DFT results

| compound | symmetry | case | method | remark | result |
|---|---|---|---|---|---|
| monoclinic zinc tungstate | - | carbon dopant on an oxygen site (CO), site 4g at 0.28 0.39 0.06, in the growth that favours it most | r²SCAN with HSE06 band edges | - | formation energy (charge +3, Fermi level at VBM) -3.35 eV |
| triclinic Hf₇O₁₆Zr | P1̄ | aluminum dopant on a hafnium site (AlHf), site 2i at 0.33 0.09 0.97, in the growth that favours it most | r²SCAN with HSE06 band edges | - | formation energy (charge 0, Fermi level at VBM) 2.62 eV; formation energy (charge -1, Fermi level at VBM) 3.74 eV |
| wolframite-type scandium tantalate | - | magnesium dopant on a scandium site (MgSc), in the growth that favours it most | r²SCAN with HSE06 band edges | further charges may be stable | formation energy (charge +3, Fermi level at VBM) -0.17 eV |
| cubic GeHf₃O₈ | P4̄3m | chromium dopant on a hafnium site (CrHf), in the growth that favours it most | r²SCAN with HSE06 band edges | - | formation energy (charge -4, Fermi level at VBM) 19.95 eV |